Calculated properties

compound; space group; case; functional; result
Cu4ScMg; F-43m; uniaxially strained by -2% along [111]; WC; density of states within about 0.2 eV of the Fermi level 0.529 states/eV per atom
Mg2Ir2P; P4/mbm; -; HSE; formation energy -0.54 eV/atom